crystal  space group  functional  density of states N(E) averaged over approximately E<sub>F</sub> ± 0.2 eV [states/eV per atom]  average Fermi velocity [10⁵ m/s]  Voigt–Reuss–Hill shear modulus [GPa]  VRH Young's modulus [GPa]  elastic stiffness coefficient c<sub>11</sub> [GPa]  elastic stiffness coefficient c<sub>12</sub> [GPa]
ZrYN<sub>2</sub>  P4/mmm, no. 123  PBEsol  0.228  8.805  156.2  378.4  413.2  146.6